DFT results

## Na9Sm6NbO16 in P2
hybrid DFT (HSE06) results
formation energy from the elements: -2.61 eV/atom

## trigonal CuIrTe2 in P-3m1
r²SCAN+D4 results
formation energy from the elements: -0.11 eV/atom

## trigonal F6Hg3MnS2 in P-3m1
r²SCAN+U+rVV10 results
average volume per atom: 17.7 Å³/atom

## Li2CoRhO4 in Imma
r²SCAN+U results
total magnetic moment per atom: 0.00 Bohr magnetons per atom

## orthorhombic EuOS in Cmce
DFT (r2SCAN) results
remark: the magnetic order is undecided
total magnetic moment per atom: 2.04 Bohr magnetons per atom

## tetragonal Cl5CsRe in P4/mmm
r²SCAN+rVV10 results
theoretical density: 3.56 g/cc
cohesive energy Ec: 3.44 eV/atom

## orthorhombic Bi2Cs3La in Ibam
hybrid DFT (HSE06) results
calculated direct gap Eg^dir: 0.98 eV

## cubic Br6CsFr2Y in Fm-3m
r²SCAN+rVV10 results
formation energy from the elements: -2.06 eV/atom